Simulation summary

compound	space group	system	method	remark	result
YCo2Mg3	P6/mmm, #191	-	DFT-r2SCAN	-	density of states within about 0.2 eV of the Fermi energy 0.632 states/eV per atom; spin polarization P close to the Fermi level -10.39 %; largest single-site spin moment (m_max) 1.752 μB
Cu3In2	Cmce	-	DFT (LDA)	-	density of states within about 0.2 eV of the Fermi energy 0.323 states/eV per atom
Bi2RuAlO6	R-3m, #166	-	DFT-PBEsol	-	density of states within about 0.2 eV of the Fermi energy 0.321 states/eV per atom; spin polarization P close to the Fermi level -84.71 %; largest single-site spin moment (m_max) 0.762 μB
Si5GeSn4	R3m, #160	(10-10) plane strained biaxially by +1%	DFT-r2SCAN	-	density of states within about 0.2 eV of the Fermi energy 0.018 states/eV per atom; energy difference ΔE with respect to the unstrained lattice 2.191 meV/atom; average in-plane stress (σxx + σyy)/2 (tensile > 0) 1.400 GPa
GeSi6C	Amm2, #38	uniaxially strained by -0.75% along [001]	DFT-PBEsol	-	density of states within about 0.2 eV of the Fermi energy 0.132 states/eV per atom; energy difference ΔE with respect to the unstrained lattice 0.344 meV/atom; uniaxial stress (+ tensile, − compressive) -0.730 GPa
Co4Ga3Sn	R-3m, #166	-	DFT (LDA)	-	density of states within about 0.2 eV of the Fermi energy 0.650 states/eV per atom; spin polarization P close to the Fermi level 19.55 %; largest single-site spin moment (m_max) 0.463 μB
MnPt4CoNi3	Imm2	+2% biaxial strain in the (001) plane	DFT-PBEsol	-	density of states within about 0.2 eV of the Fermi energy 1.098 states/eV per atom; spin polarization P close to the Fermi level -35.57 %; largest single-site spin moment (m_max) 3.302 μB; energy difference ΔE with respect to the unstrained lattice 12.59 meV/atom; average in-plane stress (σxx + σyy)/2 (tensile > 0) 7.663 GPa
Ga3AsSb2	Cm, #8	-	BEEF-vdW	-	density of states within about 0.2 eV of the Fermi energy 0.407 states/eV per atom
TlFeSe2	C2/m	-1% uniaxial strain along [010]	DFT-r2SCAN	not the ground state; doubtful	density of states within about 0.2 eV of the Fermi energy 0.692 states/eV per atom; energy difference ΔE with respect to the unstrained lattice 0.759 meV/atom; uniaxial stress (+ tensile, − compressive) -0.955 GPa
CoPdNi	Imm2, #44	-	DFT-PBEsol	-	density of states within about 0.2 eV of the Fermi energy 0.937 states/eV per atom; avg. Fermi velocity vF 3.130 10⁵ m/s; spin polarization P close to the Fermi level -69.58 %; largest single-site spin moment (m_max) 1.855 μB
YPd4Cu2Si	R-3m, #166	(0001)-plane biaxial strain: +1.5%, cell clamped out of plane	DFT-r2SCAN	-	density of states within about 0.2 eV of the Fermi energy 0.447 states/eV per atom; average in-plane stress (σxx + σyy)/2 (tensile > 0) 4.656 GPa
B2 CoGa	Pm-3m, #221	uniaxially strained by +1.2% along [001]	DFT-PBEsol	-	density of states within about 0.2 eV of the Fermi energy 0.664 states/eV per atom; avg. Fermi velocity vF 2.735 10⁵ m/s; energy difference ΔE with respect to the unstrained lattice 0.274 meV/atom; uniaxial stress (+ tensile, − compressive) 0.625 GPa
6R-TaSe2	-	uniaxially strained by +1% along [11-20]	vdW-DF3-opt2	-	density of states within about 0.2 eV of the Fermi energy 0.641 states/eV per atom
TaWMo2C4	P3m1, #156	(0001) plane strained biaxially by +1%	DFT-PBEsol	-	density of states within about 0.2 eV of the Fermi energy 0.340 states/eV per atom; energy difference ΔE with respect to the unstrained lattice 5.009 meV/atom; average in-plane stress (σxx + σyy)/2 (tensile > 0) 7.650 GPa
NiAuSn4	P4/mmm, #123	-	SCAN	-	density of states within about 0.2 eV of the Fermi energy 0.390 states/eV per atom
K2MgCoH6	P-3m1	-	vdW-DF3-opt1	-	density of states within about 0.2 eV of the Fermi energy 0.295 states/eV per atom
MnFe6	C2/m, #12	uniaxially strained by +1% along [010]	DFT-r2SCAN	not the ground state; doubtful: it relaxed to a cell whose proportions differ from the given one's by over 8%	density of states within about 0.2 eV of the Fermi energy 0.779 states/eV per atom; spin polarization P close to the Fermi level -64.67 %; largest single-site spin moment (m_max) 3.519 μB; energy difference ΔE with respect to the unstrained lattice 0.905 meV/atom; uniaxial stress (+ tensile, − compressive) 1.962 GPa
Co5Al4	I4/mmm, #139	(001) plane strained biaxially by -4.5%	DFT-r2SCAN	-	density of states within about 0.2 eV of the Fermi energy 0.730 states/eV per atom; spin polarization P close to the Fermi level -44.96 %; largest single-site spin moment (m_max) 1.230 μB
VPt2Se3Te3	P3m1, #156	-	rev-vdW-DF2	-	density of states within about 0.2 eV of the Fermi energy 0.459 states/eV per atom; spin polarization P close to the Fermi level 62.90 %; largest single-site spin moment (m_max) 1.694 μB
Lu2BiO2	I4/mmm, #139	16 GPa	DFT-r2SCAN	-	density of states within about 0.2 eV of the Fermi energy 0.103 states/eV per atom
TaWIrNi5	Amm2, #38	-	DFT (LDA)	-	density of states within about 0.2 eV of the Fermi energy 0.694 states/eV per atom
RuIrCo4	C2/m, #12	-	DFT-HSE06	doubtful: the cells may be in different spin or electronic states, so their differences needn't come from the stated change	density of states within about 0.2 eV of the Fermi energy 0.471 states/eV per atom; spin polarization P close to the Fermi level -42.96 %; largest single-site spin moment (m_max) 2.233 μB
VAg5Zn4	P4/mmm	-	DFT-PBEsol	-	density of states within about 0.2 eV of the Fermi energy 0.467 states/eV per atom; spin polarization P close to the Fermi level 0.63 %; largest single-site spin moment (m_max) 0.351 μB
BaAu4Bi4	I4/m	-	DFT-HSE06	doubtful	density of states within about 0.2 eV of the Fermi energy 0.325 states/eV per atom